DFT results

r2SCAN+D3(BJ)-ATM predicts that InK3Br4 (100) (I4/mmm) (6.5 Å thick layer) has a surface energy γ of 0.16 J/m2.

r2SCAN meta-GGA gives AlBN2 (100) (P-4m2) (7.0 Å thick layer) a surface energy γ of 2.12 J/m2.

HSE06 hybrid DFT gives CrWB (100) (Pnma) (8.8 Å thick layer) (remark: doubtful: it includes the strain energy of another functional's geometry) a surface energy γ of 3.66 J/m2.

r2SCAN+SOC predicts that Cu4Mo (110) (I4/mmm) (7.2 Å thick layer) (remark: doubtful: it includes the strain energy of another functional's geometry) has a surface energy γ of 2.03 J/m2.

DFT (PBEsol) gives the (10-10) surface of BaRh2In (R-3m) (8.0 Å film) a surface energy γ of 1.21 J/m2.

MACE-MPA-0 (machine-learned potential) gives C1b MnNiSb (110) (8.2 Å thick layer) a surface energy γ of 1.09 J/m2.

HSE12s predicts that the (110) surface of HfNbTi3C5 (I4mm) (8.8 Å film) (remark: doubtful: it includes the strain energy of another functional's geometry) has a surface energy γ of 1.72 J/m2.

r2SCAN+D4+SOC predicts that BaTeI (010) (Immm) (16.2 Å thick layer) (remark: doubtful: it includes the strain energy of another functional's geometry) has a surface energy γ of 0.19 J/m2.

optPBE-vdW gives MgSrGe (100) (Pnma) (15.5 Å thick layer) (remark: doubtful: it includes the strain energy of another functional's geometry) a surface energy γ of 1.13 J/m2.

HSE06 hybrid DFT gives IrRuBaAs2 (100) (I-4m2) (8.2 Å thick layer) (remark: doubtful: it includes the strain energy of another functional's geometry) a surface energy γ of 1.18 J/m2.

DFT (PBEsol) gives the (10-10) surface of Y3Ag2Al (P-3m1) (8.7 Å film) a surface energy γ of 1.22 J/m2.

DFT (PBEsol) gives ordered In0.4Ga0.6P0.8As0.2 (100) (Imm2) (4.0 Å thick layer) a surface energy γ of 0.60 J/m2.

r2SCAN meta-GGA gives CoUP2 (100) (P4/nmm) (3.6 Å thick layer) (remark: doubtful) a surface energy γ of 1.39 J/m2.

HSEsol predicts that Ga2Ag7Au2 (010) (C2/m) (8.0 Å thick layer) (remark: doubtful: it includes the strain energy of another functional's geometry) has a surface energy γ of 1.22 J/m2.

HSE06 hybrid DFT gives InAg2ScO4 (10-10) (P-3m1) (14.0 Å thick layer) a surface energy γ of 0.71 J/m2.

HSE06 hybrid DFT predicts that Al2CuPt3 (110) (P4/mmm) (8.0 Å thick layer) (remark: doubtful: it includes the strain energy of another functional's geometry) has a surface energy γ of 1.63 J/m2.

PET-OMAD-S (machine-learned potential) predicts that PdIr4Nb5 (101) (P4/mmm) (11.2 Å thick layer) has a surface energy γ of 2.70 J/m2.

EAM (force field) gives Ni6PdPt2 (100) (P4_2/mnm) (3.8 Å thick layer) a surface energy γ of 2.55 J/m2.

PET-OMat-S (machine-learned potential) gives RuTi3 (110) (Fm-3m) (4.4 Å thick layer) a surface energy γ of 1.66 J/m2.

MACE-MPA-0 (machine-learned potential) gives NbTl2CsTe4 (100) (I-42m) (16.4 Å thick layer) a surface energy γ of 0.11 J/m2.

DFT (PBEsol) predicts that Cu2Ni3 (10-11) (R-3m) (4.3 Å thick layer) has a surface energy γ of 2.39 J/m2.

PET-OMat-S (machine-learned potential) gives InV4C2As (11-20) (P-6m2) (7.6 Å thick layer) a surface energy γ of 2.16 J/m2.

r2SCAN+SOC predicts that the (100) surface of Ca2Pd2Ge (C2/c) (9.4 Å film) (remark: doubtful: it includes the strain energy of another functional's geometry) has a surface energy γ of 0.93 J/m2.

DFT (PBEsol) predicts that ZnTi5Sb2 (101) (I4/mcm) (6.9 Å thick layer) has a surface energy γ of 1.77 J/m2.

PET-OMat-S (machine-learned potential) predicts that SnAg2BeS4 (100) (I-42m) (13.1 Å thick layer) has a surface energy γ of 0.63 J/m2.

BEEF-vdW gives WCa2O5 (001) (C2) (5.4 Å thick layer) (remark: doubtful: it includes the strain energy of another functional's geometry) a surface energy γ of 0.70 J/m2.

r2SCAN+rVV10 gives Fe3Cr5 (010) (Cmmm) (5.9 Å thick layer) (remark: doubtful: the reference from which the result counts may be unsound) a surface energy γ of 2.72 J/m2.

PET-OMat-S (machine-learned potential) gives NiRh4 (001) (Immm) (19.7 Å thick layer) a surface energy γ of 2.31 J/m2.

DFT (PBEsol) gives the (010) face of potassium hexafluorozirconate (K2ZrF6) (C2/c) (11.4 Å thick layer) a surface energy γ of 0.30 J/m2.

N12 gives Al2AgAu2Mg (10-10) (P-3m1) (11.6 Å thick layer) a surface energy γ of 1.30 J/m2.

HSE03+SOC gives AgMgSr2 (110) (P4/mmm) (11.1 Å thick layer) (remark: doubtful: it includes the strain energy of another functional's geometry) a surface energy γ of 0.43 J/m2.

DFT (PBEsol) predicts that orthorhombic perovskite sodium iron trifluoride (100) (8.5 Å thick layer) has a surface energy γ of 0.46 J/m2.